Calculated properties

formula, case, theory, remark, result
aluminum nitride (AlN), "point defect Ir_Al, global-minimum configuration found for each charge state", HSE06 hybrid DFT, not checked against measurements, "relaxation volume in charge state +1 with the Fermi level at the valence band maximum 4.1 Å3; charge-state +1 relaxation volume, Fermi level pinned to the conduction band edge 11.1 Å3; formation energy shift per percent of tensile biaxial (001) strain, q = +1, at E_F = E_V -79 meV/%; rate of change of the formation energy with uniaxial-stress tensile strain along [100], q = +1, Fermi energy at the valence band edge, lowest value over orientations -49 meV/%; maximum strain derivative of the defect formation energy over orientations, uniaxial tension along [100], charge state +1, Fermi level at the VBM 14 meV/%"
"amorphous Si3N4 film surface with NH2 and NH site densities of 4.3 and 4.3 nm⁻², respectively", "reaction [C5H7O2]* + TiCl4 → Cl* + [C5H7O2]TiCl3 at a full inhibitor layer of acetylacetone (enol) (bound by Hacac + NH2* → C5H7O2* + NH3; 3.4 per nm²), less one molecule per cell,, slab cell with a surface area of 1.16 nm²", r2SCAN+rVV10, one patch of a glass that a learned potential made; the slab has a lower form, Bader charge of the reacting Si atom at the transition state 3.10 e; Bader charge of the reacting O atom at the transition state -1.29 e; Bader charge of the reacting Ti atom at the transition state 2.14 e; Bader charge of the reacting Cl atom at the transition state -0.64 e
the reaction Al(C2H5)3Cl* → Al(C2H5)2Cl* + C2H5* on Al/Sc-terminated Al3Sc(111), -, r2SCAN+rVV10//rev-vdW-DF2, this method puts whole depositions too far uphill, reaction energy with each species adsorbed separately -0.84 eV
"MFM capacitor at 0 V (ferroelectric: tetragonal P4mm BaTiO3 (001), both electrodes: Pd (001))", "17 cation planes thick, ending in TiO2, fcc Pd strained to fit the film, abrupt single-domain model", spin-polarized r2SCAN+rVV10 on geometries relaxed without spin, "the same calculation in HSE06 missed its lab check; carriers spilled into the film in r2SCAN+rVV10, so barriers and fields reflect a pinned band edge, not the interface", electron injection barrier at the electrode from which the polarization points away 0.39 eV; n-type Schottky barrier with polarisation pointing towards the interface -0.26 eV; p-type SBH (polarization away from the interface) 1.82 eV; Schottky barrier for holes Φ_Bp (P toward the contact) 2.47 eV
gaseous WO2H2, -, PBE0-D3(BJ), -, "electric dipole moment 2.73 D; highest occupied molecular orbital (HOMO) energy -9.59 eV; calculated HOMO/LUMO gap, ΔE_H-L 6.13 eV; zero-point vibrational energy 54.3 kJ mol⁻¹; S°_298 282 J/(mol K); strongest infrared absorption peak, harmonic wavenumber 1041 1/cm"
the gas-phase reaction AlCl2 → AlCl + Cl, -, a collision-limit estimate on ωB97M-V//PBE0-D3(BJ), not checked against measurements, log10 of an upper bound on the high-pressure rate constant in s⁻¹ at 200 °C -15.4; log10 of an upper bound on the high-pressure rate constant in s⁻¹ at 300 °C -10.1; log10 of an upper bound on the high-pressure rate constant in s⁻¹ at 400 °C -6.3
single W atom on free-standing monolayer 1H-MoSe2 with a single Mo vacancy, -, rev-vdW-DF2 on r2SCAN+rVV10 geometries, the same calculation in r2SCAN+rVV10 missed its lab check, "maximum binding energy over all sites, relative to the free atom (positive = bound) 14.26 eV; lowest-energy-site energy with respect to an adatom on the pristine monolayer -12.52 eV"
"single W atom on free-standing graphene with a V_C monovacancy, 2% biaxial tensile strain", at its final position after adsorption, r2SCAN+rVV10, -, net Bader charge of W 1.32 e; site-projected moment of W (Hirshfeld scheme) 1.49 μB; total spin moment of the cell 2 μB; minimum W–C separation 1.93 angstrom